DFT results

Compound; Space group; System; Theory; Remark; Result
In2O3(111) (bixbyite, Ia-3, fluorinated surface, 3.4 F/nm²); -; reaction In* + 3 F* + 3 SiCl4(g) → In vacancy + InCl3(g) + 3 SiFCl3(g) at a top In atom (originally bonded to 3 O and 3 F), simulation cell with a 1.78 nm² cross-section parallel to the surface; HSE06-D3(BJ)//r2SCAN+rVV10; r2SCAN+rVV10 missed its lab check on which materials etch; total reaction energy per atom removed 2.77 eV
zinc-blende GaP; F-43m; Li on Ga's site, in its lowest form at each charge; DD-r2SCAN; not checked against measurements; elastic dipole P at charge -2, Fermi level at the valence band maximum, with Pij = P δij (positive for expansion of the host) 0.2 eV
low-density amorphous InGaZnO4 (5.53 g/cm³); -; O atom (bonded to 3 In and 1 Zn at 1.95 to 2.30 Å), sample 1, generated by quenching, no defect introduced; r2SCAN with semicore states; "such values missed their lab check; a learned potential made the glass"; ¹⁷O quadrupolar coupling constant C_Q 3.07 MHz
C6H4NO2⁻(aq); -; "singlet; ligand, in any protonation state: picolinate"; ωB97M-V/SMD//B3LYP-D4 with no outer waters; -; "HOMO energy level (E_HOMO) -9.471 eV; E(LUMO) (may correspond to a diffuse state) 0.878 eV; solvation energy ΔE_solv in implicit solvent -305.9 kJ/mol; total dipole moment (COM origin) 15.02 D"
Ge; Fd-3m; in shear on (111) along [11-2], other stresses relaxed; r2SCAN; -; minimum acoustic wave modulus ρv_min² (24.5% shear strain) 4.8 GPa
diamond cubic Si; Fd-3m; H on Si's site; HSE06; -; "nearest-neighbor H-Si distance (charge state +1) 1.50 Å; H dopant offset from the lattice site at q = +1 0.95 Å; nearest-neighbor H-Si distance (charge state 0) 1.50 Å; H dopant offset from the lattice site at q = 0 0.98 Å; nearest-neighbor H-Si distance (charge state -1) 1.57 Å; H dopant offset from the lattice site at q = -1 1.06 Å"
surface step BHOC(CH3)(CHC(CH3)(O))* → BOC(CH3)(CHC(CH3)(O))* + H* on the Mo(321) surface; -; -; r2SCAN+rVV10//rev-vdW-DF2; not checked against measurements; energy of reaction with all species adsorbed separately -0.24 eV
wurtzite GaN; P6_3mc; Si_Ga-H_i, charge 0, Cs symmetry, local vibrational mode: the 9th highest of 11, in a phonon gap; r2SCAN; -; "kinetic energy distribution (KED) fraction for one gallium atom 1.94 Å from the defect's hydrogen 0.03; polar angle θ of the displacement relative to c (defect Si) 45 °"
HfSiO4 in non-crystalline form; -; reaction Hf-O + H2O → Hf-OH + H-O of one molecule with one Hf-O bond, average of 3 typical bonds; PBE0-D3(BJ) on r2SCAN+rVV10 geometries; "barely checked against measurements; a learned potential made the glass; probably about 0.2 eV too low, to judge by coupled cluster on molecules; the search is unsure in glasses with a metal; many such bonds gave no path; at some sites the attacked bond doesn't fully break"; transition-state energy relative to the gas-phase molecule and pristine glass 0.43 eV
WF6 adsorbed on bare Cu2O(111); -; coverage 0.81 per nm², intact; r2SCAN+rVV10; -; "E_def,surf 1.24 eV; ΔE_def of the adsorbate 3.46 eV; ΔE_int of the deformed adsorbate and slab -6.10 eV; nonlocal vdW term of the adsorption energy -0.43 eV"
N at the coincidence interface of Mo(110) with Ta-terminated WC-type TaN(0001); -; one solute atom per 1.05 nm², matched at 15:14 surface cells, rotated by 0.4°, TaN strained by 1.4% and -0.7%; r2SCAN; "this method missed its lab check; an idealized interface, with no sites tried inside the TaN; the host has moments that may be an artifact"; "Rice-Wang change in cleavage work per impurity atom (negative when embrittling), impurity left on the TaN side of the cleaved interface -1.10 eV; W_sep(segregated) − W_sep(clean) per unit area, solute on the TaN fracture surface -0.17 J/m^2"
SiCO glass without hydrogen (carbon content 9 at.%, represented by Si42C10O64); -; one HF molecule, site of lowest insertion energy in one supercell, nearest atom of the unperturbed glass 2.59 Å from its center, tightest contact H–O 1.71 Å, thermal motion neglected; r2SCAN+rVV10; "the glass is a bond-switching model; for the intact gas, which may also react with the glass"; "atoms-in-molecules (AIM) net molecular charge -0.03 e; internuclear distance of the molecule's bond 0.949 Å; maximum host-atom displacement 0.07 Å; glass strain energy 0.05 eV"
alpha-Al2O3; R-3c; C_Al-O_i, charge -1, atom: O with 1 C at 1.17 Å, part of the defect; PBEsol ΔSCF on r2SCAN geometries; such values missed their lab check; O 1s binding energy shift with respect to the pristine bulk -0.15 eV
acetic acid adsorbed on α-cristobalite SiO2(101) with 2.4 OSiMe3 and 2.4 OH per nm²; -; molecularly adsorbed at 0.61 per nm²; rev-vdW-DF2//r2SCAN+rVV10; "not checked against measurements; distant slab atoms move, so it may depend on the cell's size; one of several forms of this termination; at best metastable, as a reacted form is lower in r2SCAN+rVV10"; adsorption energy, defined as E(adsorbate/surface) − E(surface) − E(free adsorbate) -0.76 eV
gas-phase electron–NHCl collision process yielding the NCl⁺ fragment ion, a neutral H atom and 2 free electrons; -; -; CCSD(T)//ωB97X-D3(BJ); not checked against measurements; reaction threshold energy from thermochemistry at 0 K 14.05 eV
the aqueous conversion of [Pb(SO4)(H2O)3] (pyramidal, with the ion at the apex, singlet, ligand bound by 1 sulfuryl O) to [Pb(SO4)(H2O)5] (pentagonal pyramidal, singlet, ligand bound by 1 sulfuryl O); -; "balanced by liquid water; ligand, in any protonation state: sulfate"; ωB97M-V/SMD//B3LYP-D4 with 12 explicit outer waters and a learned potential's vibrations; "not checked against measurements; unsure by about 10 kJ/mol"; ΔG° at 25 °C 3.0 kJ/mol